Calculated properties

ordered In0.5Al0.5Sn2P (P-6m2); DFT-PBEsol; density ρ 6.033 g/cm3; average nearest-neighbor distance ⟨dNN⟩ 2.805 Å; a 3.785 Å; c-axis lattice parameter 15.06 Å; avg. NN distance at the P site (6 neighbors) 2.737 Å
NbTaSe5 (Imma); DFT-PBE; density ρ 5.490 g/cm3; average nearest-neighbor distance ⟨dNN⟩ 2.474 Å; a 5.090 Å; lattice parameter b 9.970 Å; c-axis lattice parameter 15.94 Å; average distance from the Se site to its first coordination shell 2.570 Å
chalcopyrite MgSiN2 (I-42d); DFT-PBEsol; density ρ 3.142 g/cm3; average nearest-neighbor distance ⟨dNN⟩ 1.840 Å; a 4.611 Å; c-axis lattice parameter 7.995 Å; minimum nearest-neighbour distance for Mg 2.097 Å; vs measured: MgSiN2 (Pna21): density = 3140 kg/m³, or 3.14 g/cm³ (ceramic, 300 K)
LFP (Fdd2); DFT-PBE; density ρ 3.521 g/cm3; average nearest-neighbor distance ⟨dNN⟩ 1.702 Å; a 5.661 Å; lattice parameter b 11.25 Å; c-axis lattice parameter 9.343 Å; minimum nearest-neighbour distance for Fe 2.031 Å; vs measured: LiFePO4 (Pnma): density = 3.44 g/cm³